Pb4CdS2Se3 in R3m
functional: GGA-PBEsol
cell length a: 4.193 Å
c lattice constant: 51.23 Å
calculated density: 7.935 g/cm3
mean nearest-neighbor separation: 2.929 Å
minimum first-shell coordination distance d_min of Pb: 2.942 Å
maximum first-shell Pb–neighbour separation r_max: 3.041 Å

SrAuO₂ in C2/m, no. 12, -1% strain applied along the [010] axis
functional: PET-OMAD-S (machine-learned potential)
V/N: 15 Å^3/atom

Al₃AsSb₂ in Cm, no. 8
functional: AM05
theoretical band gap: 0.0 eV

ScGe2SbTe5 in P3m1, +2% biaxial strain in the (0001) plane
functional: r²SCAN+rVV10
theoretical smallest direct gap: 0.418 eV